First-principles data

formula, system, theory, quadrupole coupling eQVzz/h of ⁶⁹Ga [MHz], net spin on the atom (in its Voronoi cell) [electrons]
α-gallium nitride, "Au interstitial defect, charge +2, spin 1/2, about Cs symmetry, nucleus: Ga with 4 N at 1.88 to 2.22 Å, 1 Au at 2.33 Å and 3 Ga at 2.57 to 2.73 Å, part of the defect, 3.54 Å from the atom with the most spin", PBEsol on HSE06 geometries, -47.3, 0.001